DFT results

Formula  System  Method  Remark  Result
clean Cu(111)  bis(cyclopentadienyl)dimethylhafnium adsorbed on a full inhibitor layer of acetylacetone (enol) (bound by Hacac → C5H7O2* + ½ H2; 2.7 per nm²), less one molecule per cell,, slab cell with a surface area of 1.48 nm²  transition-state theory on r2SCAN+rVV10  not checked against measurements; with estimated vibrations  activation energy for molecular desorption from the Arrhenius equation at 250 °C 0.91 eV; lg(A/s⁻¹) for desorption of the undissociated molecule, T = 250 °C 17.8; base-10 logarithm of the rate constant for desorption of the intact molecule in s⁻¹ at 150 °C 6.9; base-10 logarithm of the rate constant for desorption of the intact molecule in s⁻¹ at 250 °C 9.0; base-10 logarithm of the rate constant for desorption of the intact molecule in s⁻¹ at 350 °C 10.4
amorphous SiO2 with 4.1 OH per nm²  reaction O-H* + SiH2I2 → O-SiHI2* + H2 at a full inhibitor layer of (dimethylamino)trimethylsilane (bound by SiMe3(NMe2) + H* → SiC3H9* + C2H7N; 2.8 per nm²), 1.45 nm² cell  r2SCAN+rVV10  one patch of a glass that a learned potential made; the slab has a lower form  Bader charge of the reacting O atom at the transition state -1.56 e; Bader charge of the reacting Si atom at the transition state 2.62 e
clean Ru(0001)  reaction [C2H3O2]* + HfCp2Me2 → Me* + [C2H3O2]Hf(C5H5)2Me* (HfCp2Me2 = bis(cyclopentadienyl)dimethylhafnium) at a full inhibitor layer of acetic acid (bound by AcOH → C2H3O2* + ½ H2; 7.6 per nm²), slab cell with a surface area of 1.57 nm²  r2SCAN+rVV10  not checked against measurements; from a constrained structure, not a true saddle  transition-state energy relative to the separated reactants 4.20 eV; reaction barrier from the adsorbed state 4.68 eV
amorphous Al<sub>2</sub>O<sub>3</sub> with 7.2×10¹⁴ OH/cm²  reaction O-[C10H23Si]* + MoO2Cl2 → O-MoOCl2(O[C10H23Si])* at a full inhibitor layer of (dimethylamino)dimethyl(octyl)silane (bound by SiMe2(nOct)(NMe2) + H* → SiC10H23* + C2H7N; 2.7 per nm²), slab cell with a surface area of 1.11 nm²  r2SCAN+rVV10  an unconfirmed saddle; one patch of a glass that a learned potential made; the slab has a lower form  reacting Si-O distance at the transition state (shorter of two) 1.94 Å; longer reacting Si–O bond distance at the saddle point 1.97 Å; transition-state Mo–O distance (reacting atoms) 2.05 Å
chlorinated monoclinic HfO2(-111), with 2.3 terminal Cl and 6.9 bridging Cl per nm²  reaction Cl* + Hf(MeCp)2Me(OMe) → Me* + Hf(MeCp)2Cl(OMe) (Hf(MeCp)2Me(OMe) = methoxo(methyl)bis(methylcyclopentadienyl)hafnium), 1.31 nm² cell, gas at 10 Pa  transition-state theory on rev-vdW-DF2//r2SCAN+rVV10  this method missed its lab check on sticking probabilities; includes the strain of a crowded layer  Arrhenius activation energy of the reaction from the adsorbed state at 250 °C 1.76 eV; log k (base 10, k in s⁻¹) for the surface reaction from the adsorbed state at 250 °C -6.2; lg(k<sub>rev</sub>/s⁻¹), T = 250 °C -4.8; base-10 logarithm of the reactive sticking coefficient, 250 °C -19.5
pristine TiN(100)  reaction [C2H3O2]* + RuCpEt(CO)2 → [C2H3O2]Ru(C5H5)Et(CO)* + CO (RuCpEt(CO)2 = dicarbonyl(cyclopentadienyl)(ethyl)ruthenium) at a full inhibitor layer of acetic acid (bound by AcOH → C2H3O2* + ½ H2; 5.6 per nm²), less one molecule per cell,, in-plane cell area 1.78 nm², pressure of the gas 10 Pa  transition-state theory on optB88-vdW//r2SCAN+rVV10  not checked against measurements; from a constrained structure, not a true saddle; the final products' energy is unknown; with estimated vibrations  log10 of the net rate per site in s⁻¹ at 150 °C, ignoring competing reactions -29.2; log10 of the net rate per site in s⁻¹ at 250 °C, ignoring competing reactions -23.0; log10 of the net rate per site in s⁻¹ at 350 °C, ignoring competing reactions -19.6
bare cubic TaN(100), distorted  reaction aniline → C6H6N* + H* (by C-H scission, on the surface's metal atoms), slab cell with a surface area of 1.54 nm²  r2SCAN+rVV10  a structure isn't fully relaxed; its electronic state is in doubt; the ideal slab's distortion is peculiar to this cell  Bader charge of the reacting Ta atom at the transition state 1.95 e; Bader charge of the reacting C atom at the transition state -0.25 e; Bader charge of the reacting H atom at the transition state -0.20 e
wurtzite CoO(0001) with 5.7 bridging OH per nm² (a model of cobalt's native oxide)  reaction Ru(PhEt)(Et-chd) → C16H21Ru* + H* (by C-H scission, and then H2O leaves to the gas, taking the surface's OH with it; Ru(PhEt)(Et-chd) = (1-ethyl-1,4-cyclohexadiene)(ethylbenzene)ruthenium), 1.40 nm² cell, gas at 10 Pa  transition-state theory on HSE06-D3(BJ)//r2SCAN+rVV10  r2SCAN+rVV10 missed its lab check on sticking probabilities; a lower path may exist; crowded by its periodic images; with estimated vibrations  log k (base 10, k in s⁻¹) for the surface reaction from the adsorbed state at 250 °C 1.1
amorphous MoO3 with 4.1 OH per nm² (a model of molybdenum's native oxide)  reaction MoCl5 → MoCl4* + Cl* at a full inhibitor layer of (dimethylamino)trimethylsilane (bound by SiMe3(NMe2) + H* → SiC3H9* + C2H7N; 2.7 per nm²), less one molecule per cell,, 1.46 nm² cell, gas at 10 Pa  transition-state theory on r2SCAN+rVV10  not checked against measurements; a structure isn't fully relaxed; a surface atom is drawn up, over an unknown barrier; from a constrained structure, not a true saddle; one patch of a glass that a learned potential made; with estimated vibrations  log10 of the first-order pre-exponential factor for reaction of the adsorbed species in s⁻¹ at 400 °C 13.2; log k (base 10, k in s⁻¹) for the surface reaction from the adsorbed state at 400 °C 3.0
Si(100)-2×1:Cl, with a single Cl on every dimer atom  reaction MoCl5 → MoCl4(Cl)* + Cl* (in which the surface's Si-Cl bond parts, with what it took from the surface in brackets), in-plane cell area 1.18 nm², pressure of the gas 10 Pa  transition-state theory on rev-vdW-DF2//r2SCAN+rVV10  this method missed its lab check on sticking probabilities; the product can fall back, so it assumes a further step that takes 1 s  log10 of the net rate per site in s⁻¹ at 150 °C, ignoring competing reactions -10.1; log10 of the net rate per site in s⁻¹ at 250 °C, ignoring competing reactions -10.6; log10 of the net rate per site in s⁻¹ at 350 °C, ignoring competing reactions -10.9; log10 of the net rate per site in s⁻¹ at 450 °C, ignoring competing reactions -11.2
bare W(110)  reaction [C8H17O3P]H* + Hf(NMe2)4 → [C8H17O3P]Hf(NMe2)3* + HNMe2 (Hf(NMe2)4 = tetrakis(dimethylamido)hafnium) at a full inhibitor layer of octylphosphonic acid (bound by OctPO3H2 → PC8H18O3* + ½ H2; 5.4 per nm²), less one molecule per cell,, 1.48 nm² cell, gas at 10 Pa  transition-state theory on optB88-vdW//r2SCAN+rVV10  not checked against measurements; from a constrained structure, not a true saddle; the reference layer relaxed to a lower form; with estimated vibrations  Arrhenius activation energy of the reaction from the adsorbed state at 250 °C 5.66 eV; log k (base 10, k in s⁻¹) for the surface reaction from the adsorbed state at 250 °C -46.0; base-10 logarithm of the reactive sticking coefficient, 250 °C -59.0
clean Mo(110)  MoCl5 adsorbed on a full inhibitor layer of phenylphosphonic acid (bound by PhPO3H2 → PC6H6O3* + ½ H2; 2.0 per nm²), in-plane cell area 1.54 nm², pressure of the gas 10 Pa  transition-state theory on rev-vdW-DF2//r2SCAN+rVV10  not checked against measurements; each molecule is taken to wait as the bound ion; the adsorbed precursor is ionized, so this holds only at about one per cell; with estimated vibrations  common logarithm of the fraction of sites occupied by the intact molecule at equilibrium at 400 °C, disregarding reactions 0.0
non-crystalline RuO<sub>2</sub> skin on Ru(0001) carrying 3.8 OH groups per nm² (native oxide of ruthenium, modelled)  reaction CoCp2 → C10H9Co* + H* (by C-H scission, and then H2O leaves to the gas, taking the surface's OH with it; CoCp2 = bis(cyclopentadienyl)cobalt), in-plane cell area 1.57 nm², pressure of the gas 10 Pa  transition-state theory on optB88-vdW//r2SCAN+rVV10  r2SCAN+rVV10 missed its lab check on sticking probabilities; an upper limit; crowded by its periodic images; its electronic state is in doubt; one patch of a glass that a learned potential made; the adsorbed molecule is an ion  log10 of the net rate per site in s⁻¹ at 150 °C, ignoring competing reactions -3.9; log10 of the net rate per site in s⁻¹ at 250 °C, ignoring competing reactions -0.9; log10 of the net rate per site in s⁻¹ at 350 °C, ignoring competing reactions 1.2; log10 of the net rate per site in s⁻¹ at 450 °C, ignoring competing reactions 2.7